| crystal | symmetry | case | functional | remark | result | expt. |
|---|---|---|---|---|---|---|
| Na2CuAs | Cmcm | - | SOGGA | - | Hill-averaged shear modulus GH 20.72 GPa; E_VRH 51.70 GPa; Poisson's ratio (Voigt–Reuss–Hill average) 0.248; vL (polycrystal) 4.055 km s⁻¹; vt (polycrystal) 2.348 km s⁻¹; θD^el 284.1 K | - |
| stannite Cu2CdSiTe4(100) slab | I-42m | film thickness 12.2 Å | DFT-HSE06 | - | calculated minimum direct band gap 1.183 eV | - |
| HfZr6Ti5Fe2Se4 | Cm | - | r2SCAN+rVV10 | - | heat of formation -0.66 eV per atom | - |
| monoclinic Mg6S5Se | C2/m | As dopant on a Se site, substituted fraction x = 1/6 | DFT-r2SCAN | - | substitution energy E_sub 3.04 eV | - |
| HfSHBr | R3m | sheet, 1 layer | HSE06+BSE | - | Eb^exc of the direct-exciton ground state 0.928 eV; energy of the lowest optically active exciton 2.414 eV | - |
| tetragonal Ti2TaNi2Al5(101) slab | P4/mbm | film thickness 5.3 Å | DFT-PBEsol | - | surface energy σ 2.13 J m-2 | - |
| Sc3Pt2Sn3 | P-62m | (10-10) surface, 19.3 Å film | SOGGA | - | density of electronic states g(E) within roughly 0.2 eV on either side of the Fermi level 0.502 states/eV per atom | - |
| trigonal Ta4Cr2C3 | P3m1 | Nb dopant on a Ta site (site 4 of 4), substituted fraction x = 1/16 | r2SCAN+SOC | doubtful: it includes the strain energy of another functional's geometry | substitution energy E_sub 0.20 eV | - |
| Zn3Mo2O9 | P21/m | Ti substituting for Mo (site 2 of 2), 1 in 4 | DFT-r2SCAN | - | largest atomic spin magnetic moment 0.563 μB | - |
| tetragonal nickel(II) antimonate(100) slab | P42/mnm | film thickness 4.7 Å | DFT-r2SCAN | - | ionization potential (IP) 7.44 eV | - |
| tetragonal Zr4NS(110) slab | I41md | film thickness 8.4 Å | optB86b-vdW | - | density of electronic states g(E) within roughly 0.2 eV on either side of the Fermi level 0.983 states/eV per atom | - |
| Mg2Au2Ag | P4/mbm | - | SevenNet-0 (machine-learned potential) | - | volume per atom 19.2 Å^3/atom | - |
| Ruddlesden–Popper Sr3Ti2O7 | - | - | rev-vdW-DF2 | - | calculated widest band gap in the vicinity of the Fermi level 1.891 eV; calculated occupied-unoccupied gap 1.891 eV | band gap = 3.2 eV (layered perovskite) |
| tetragonal TaVW4 | P4/mmm | neutral Ta-on-W antisite (next to 4 Ta, 1 V and 9 W), 24-atom simulation cell, with respect to the elemental phases | PET-MAD-S 1.6 (machine-learned potential) | - | E_f 0.09 eV | - |
| TaTiSi2 | - | (11-20)-cut slab, ≈7-Å-thick layer, film plane {110} in the underlying cubic frame | vdW-DF-cx | - | density of electronic states g(E) within roughly 0.2 eV on either side of the Fermi level 0.770 states/eV per atom | - |
| infinite-layer CaCuO2 | - | Zr dopant on a Ca site, substituted fraction x = 1/8 | SCAN+rVV10 | doubtful: it includes the strain energy of another functional's geometry | substitution energy E_sub -1.78 eV | - |
| tetragonal HfZrTa2Ge2 | I4mm | W dopant on a Ta site, substituted fraction x = 1/10 | DFT-r2SCAN | - | substitution energy E_sub 0.35 eV | - |
| Sc4Ru3Si | P4/mmm | neutral Ru-on-Si antisite, 32-atom cell, from the pure elements | r2SCAN+D3(BJ)-ATM | - | E_f 0.67 eV | - |
| Au4Cu | I4/mmm | (101) surface, 11.3 Å film | rev-vdW-DF2 | - | density of electronic states g(E) within roughly 0.2 eV on either side of the Fermi level 0.302 states/eV per atom | - |
| orthorhombic CdZn2STeSe | I212121 | - | DFT (LDA) | doubtful: it includes the strain energy of another functional's geometry | formation energy referenced to the C222 phases of CdZn2STe2 and CdZn2SSe2 9.316 meV per atom | - |
| monoclinic Ba2P7I | P21/m | neutral Ba monovacancy (next to 1 I and 10 P), 40-site supercell | TM | doubtful: the moment doesn't fit the electron count, so bands are partly filled on this k-mesh | net spin magnetization integrated over the cell 1 μB; largest atomic spin magnetic moment 0.086 μB | - |
| Ti3SnC | P4/mbm | - | DFT-PBEsol | without LO-TO splitting | highest optical phonon frequency at Γ 636 1/cm | - |
| AuPS2 | - | 2D slab | N12-SX | - | calculated widest band gap in the vicinity of the Fermi level 1.845 eV; calculated occupied-unoccupied gap 1.845 eV | - |
| tetragonal Ti2Ag(100) slab | I4/mmm | film thickness 7.3 Å | DFT-r2SCAN | - | surface energy σ 2.05 J m-2 | - |
| monoclinic Ta3Nb5P8 | Cm | Bi dopant on a P site (site 4 of 8), substituted fraction x = 1/16 | DFT-HSE06 | - | density of electronic states g(E) within roughly 0.4 eV on either side of the Fermi level 0.149 states/eV per atom | - |
| rhombohedral Mg2BeCdS4 | R3m | neutral Mg-on-Be antisite (site 1 of 2), 64-atom simulation cell, with respect to the elemental phases | r2SCAN+rVV10 | doubtful: it includes the strain energy of another functional's geometry | E_f -1.53 eV | - |
| Cr4AuGaC2 | P-6m2 | (11-20) surface, 5.7 Å film | PBEsol+DMFT | - | largest long-lived d-shell local moment in the paramagnetic state 2.594 μB; highest instantaneous on-site magnetic moment of the d electrons 3.080 μB | - |
| CaZnGa3 | - | (100) film, about 8 Å thick, with Eu for the outermost Ca | DFT-PBEsol | doubtful | density of electronic states g(E) within roughly 0.2 eV on either side of the Fermi level 0.804 states/eV per atom | - |
| tetragonal Cu2MoSe4 | I-42m | - | r2SCAN+rVV10 | - | harmonic mean of the directional hole effective masses 0.720 mₑ | - |
| CdSnO3 | Pnma | Ga substituting for Sn, 1 in 8 | DFT-r2SCAN | - | substitution energy E_sub 1.88 eV | - |
| rhombohedral In7PAs4Sb2 | R3m | neutral In monovacancy (site 1 of 7), 42-site supercell | DFT-r2SCAN | doubtful: the moment doesn't fit the electron count, so bands are partly filled on this k-mesh | net spin magnetization integrated over the cell 1.669 μB; largest atomic spin magnetic moment 0.343 μB | - |
| Li3LaAs2 | - | (10-10)-cut slab, ~11 Å thick | MS-PBEl | - | conduction band minimum below the vacuum level 3.33 eV | - |